Calculated properties

Calculations on an O vacancy near the interface of amorphous Al2O3 on ZnO(11-20) (2.1 Å into the amorphous Al2O3 from interface 1, total charge +2, reaction: H in the O vacancy + H on a nearby anion → the vacancy + H2) with HSE06 + transition-state theory with a kT/h prefactor (remark: one path at one site in one model; only one step of a longer route, starting from an intermediate; not checked against measurements) yield a log10(k_rev/s⁻¹) with zero-point energy correction at 125 °C of 8.6 and a log10(k_rev/s⁻¹) with zero-point energy correction at 400 °C of 10.6.
With HISS + transition-state theory with a kT/h prefactor, we obtain for Si dangling bond with two Si and one O back bonds near the Si(001)/SiO2 interface (1.2 Å into the Si from interface 1, total charge 0, reaction: Si-H → bare Si + H on a nearby anion) (remark: one path at one site in one model; the products have a lower arrangement; the same calculation in HSE06 missed its lab check) a log10(k_rev/s⁻¹) with zero-point energy correction at 125 °C of 8.5 and a log10(k_rev/s⁻¹) with zero-point energy correction at 400 °C of 10.5.
Calculations on O-vacancy defect near the interface between HfO2 and Ge(001) (0.4 Å into the amorphous HfO2 from interface 1, the upper (001) face of Ge against HfO2, total charge +2, reaction: H in the O vacancy + H on a nearby anion → the vacancy + H2) with HSE06 + transition-state theory with a kT/h prefactor (remark: one path at one site in one model; the vacancy has moved by the end; not checked against measurements) yield a log10(k_rev/s⁻¹) with zero-point energy correction at 125 °C of 4.2 and a log10(k_rev/s⁻¹) with zero-point energy correction at 400 °C of 8.0.